Computed values

Formula & Space group & Case & Functional & Remark & Result \\
\hline
Ag2InAlO4 & P-3m1, No. 164 & N substitutional on O, Wyckoff position 2d (1/3, 2/3, 0.09) & DD-RSH-CAM & further charges may be stable & trap level Et − Ev (0/1−) 1.67 eV; trap depth Ec − Et (0/1−) 1.09 eV \\
MgHf5N6 (131) & C2/m, No. 12 & top layer MgHf5N6, then MgHf5N6 & DFT (r2SCAN) & - & out-of-plane displacement of outer hafnium atoms (positive away from the slab centre) -0.11 Å; out-of-plane displacement of outer nitrogen atoms (positive away from the slab centre) 0.04 Å; out-of-plane displacement of outer magnesium atoms (positive away from the slab centre) 0.01 Å \\
Eu2PdH4 (100) & Pnma, No. 62 & top layer half a layer of Eu2H2, then Eu, 3 H, Pd, Pd, 3 H, Eu and Eu2H2 & DFT (r2SCAN) & The ionisation energy lies outside the usual range, so it may be wrong & magnetization integrated within the sphere around each topmost Eu atom 6.71 Bohr magnetons \\
Fe0.25Cr0.75 & Im-3m & random alloy & DFT (r2SCAN) & One of its two starts of the spins gave no result, and may have been far lower, so its energies are only upper limits & average first-neighbour Fe–Fe interatomic distance 2.56 Å; avg. NN spacing (Fe–Cr) 2.54 Å; average first-neighbour Cr–Cr interatomic distance 2.55 Å \\
Y5Si4 & Pnma, No. 62 & dilute Ti dopant & DFT (r2SCAN) & it replaces Y & dissolution energy at saturation 0.23 eV; solute relaxation volume -12.8 Å³ per solute atom; impurity moment μ_imp 1.5 Bohr magnetons \\
wurtzite GaN & P63mc & C on Ga's site next to interstitial H & hybrid DFT (HSE06) & - & net spin moment at charge +2 0 Bohr magnetons; net spin moment at charge 0 0 Bohr magnetons \\
BiZn2VO6 & P-1 & Zn on Bi's site & hybrid DFT (HSE06) & - & trap level Et − Ev (1+/0) 0.77 eV; trap depth Ec − Et (1+/0) 3.28 eV; trap level Et − Ev (0/1−) 1.01 eV; trap depth Ec − Et (0/1−) 3.04 eV \\
Ba3PtS2 (010) & Immm, No. 71 & top layer Ba3PtS2, then Ba3PtS2 & r2SCAN+rVV10 & - & average surface stress (fxx + fyy)/2 (positive in tension) 0.7 N/m \\
Mg17GaAl11 (001) & Cm, No. 8 & top layer 2 Mg, then 2 Al, Mg, 2 Mg, Mg and 3 Al & DFT (r2SCAN) & - & work function 3.8 eV \\
Sr2CdZnO2Se2 & P3m1 & neutral Cd vacancy, Cd-rich & DFT (r2SCAN) & - & defect formation energy 3.4 eV \\
RbSbS2 & P-1 & N on S's site, site 2i at 0.29 0.38 0.62, in the growth that favours it most & r2SCAN+rVV10 with HSE06 band edges & - & formation energy at the VBM for charge state +2 1.79 eV; formation energy at the VBM for charge state 0 2.94 eV; formation energy at the VBM for charge state -1 3.93 eV \\
BeSnAsP & I212121, No. 24 & neutral As vacancy, in the arsenic-rich limit & DFT (r2SCAN) & - & unrelaxed formation energy E_f 2.91 eV; variation of the total magnetic moment 1 Bohr magnetons \\